Calculated properties

PBE predicts that Al3 As2 Sb1 [No. 156] has a bulk modulus of 60 GPa. PET-OMAD-S (machine-learned potential) predicts that As2 In3 P1 [No. 156] has a bulk modulus of 56 GPa.